First-principles data

δ′-LiAl₃ (221) [#221] by r2SCAN meta-GGA → γ_surf 0.9 J/m^2
TaNbN₂ (202̄3) [#187] by r2SCAN meta-GGA → γ_surf 2.9 J/m^2
NaInSnP₂ (112̄0) [#160] by r2SCAN+rVV10 → γ_surf 0.9 J/m^2
Cu₂Be₃Te₄ (114) [#115] by r2SCAN+rVV10 → γ_surf 0.5 J/m^2
BeSbAs (001) [#92] by r2SCAN meta-GGA → γ_surf 0.5 J/m^2
Mn₃Al₄Ge₂ (131̄) [#5] by r2SCAN meta-GGA → γ_surf 1.1 J/m^2
NaAsN₂ (112) [#122] by r2SCAN+rVV10 (remark: may be polar) → γ_surf 2.0 J/m^2
SrAgAs (101̄3) [#194] by r2SCAN+rVV10 → γ_surf 1.0 J/m^2